According to r²SCAN, rock-salt CaS [Fm-3m] has a modulus of rigidity (Hill average) of 43.93 GPa, a Hill Young's modulus EH of 106.3 GPa, a C11 of 136.9 GPa, a C12 of 23.02 GPa, a C44 of 36.89 GPa and a Poisson's ratio (Hill) of 0.210. According to MACE-MPA-0 (machine-learned potential), GeSn2SiO8 [Imm2] has a modulus of rigidity (Hill average) of 94.01 GPa, a Hill Young's modulus EH of 242.3 GPa, an ω_max(Γ) of the simulation cell of 802.3 1/cm, a Poisson's ratio (Hill) of 0.289, an isotropic aggregate VP of 7.254 km s⁻¹ and a transverse sound velocity vt of the polycrystalline aggregate of 3.955 km s⁻¹. According to PET-OMat-S (machine-learned potential), AlVC2 [P63mc] has a modulus of rigidity (Hill average) of 60.90 GPa, a Hill Young's modulus EH of 161.7 GPa, a C11 of 274.0 GPa, a C12 of 159.9 GPa, a C13 of 108.7 GPa and a C33 of 173.5 GPa. At the MACE-MPA-0 (machine-learned potential) level, SiGeO4 [C2221] shows a modulus of rigidity (Hill average) of 31.10 GPa, a Hill Young's modulus EH of 57.71 GPa and a mixing energy relative to SiO2 and GeO2 in the P41212 structure of 11.89 meV per atom. At the PET-OMAD-S (machine-learned potential) level, Al4Sb3As [P-43m] shows a modulus of rigidity (Hill average) of 30.52 GPa, a Hill Young's modulus EH of 77.16 GPa, an ω_max(Γ) of the simulation cell of 349.3 1/cm and a mixing energy relative to AlSb and AlAs in the F-43m structure of 17.43 meV per atom. At the GGA-PBE level, SnSiO4 [I41/amd] shows a modulus of rigidity (Hill average) of 83.90 GPa, a Hill Young's modulus EH of 218.8 GPa, a C11 of 329.8 GPa, a C12 of 52.95 GPa, a C13 of 134.1 GPa and a C33 of 413.1 GPa. According to PET-OMAD-S (machine-learned potential), Si3Ge3N8 [R-3m] has a modulus of rigidity (Hill average) of 207.8 GPa, a Hill Young's modulus EH of 495.5 GPa, an ω_max(Γ) of the simulation cell of 900.2 1/cm, a mixing energy relative to Si3N4 and Ge3N4 in the Fd-3m structure of -26.05 meV per atom, a Poisson's ratio (Hill) of 0.193 and a theoretical Vickers hardness (Hv, empirical model) of 31.37 GPa. At the GGA-PBEsol level, SnSi2Ge3 [P3m1] shows a modulus of rigidity (Hill average) of 44.93 GPa, a Hill Young's modulus EH of 110.7 GPa, a C11 of 133.4 GPa, a C12 of 38.68 GPa, a C13 of 32.48 GPa and a C33 of 146.4 GPa.